When θ-Al2O3 (C2/m) is calculated with HSE06 hybrid DFT, the maximum directional lattice thermal conductivity κ<sub>lat</sub> at room temperature (BTE with HSE06 force constants) is 48.76 W m⁻¹ K⁻¹. We ran r2SCAN meta-GGA on the CaO<sub>5</sub>Ti<sub>2</sub>(010) surface (#63) and found that its γ<sub>surf</sub> is 0.92 J/m^2. When CdNi (#227) is calculated with r2SCAN meta-GGA, the largest local moment is 0.64 μ_B, the μ<sub>0M</sub> is 0.18 T, the magnitude of the spin polarisation of the Fermi-level density of states is 23 % and the energy by which FM order is favored over the best competing order is 14 meV per magnetic atom. We ran HSE06 hybrid DFT on AgGaMg<sub>2</sub>Se<sub>4</sub> (#121) and found that its calculated E<sub>g</sub>^dir is 2.49 eV.